DFT results

r2SCAN with semicore states run on InGaZnO4 (amorphous), O atom (bonded to 1 In and 2 Ga at 1.83 to 2.24 Å), defect-free, quenched sample 1 (remark: such values missed their lab check; a learned potential made the glass) finished: ¹⁷O QCC (C_Q) = 5.64 MHz